DFT results

Crystal  Space group  Case  Theory  Result
half-Heusler BiHfIr  -  -  RPA@r2SCAN  E_form -0.66 eV atom⁻¹
tetragonal Ni2V3  I4/mmm  +2% axial strain in the [001] direction  DFT-PBEsol  mean atomic volume 11.8 Å^3/atom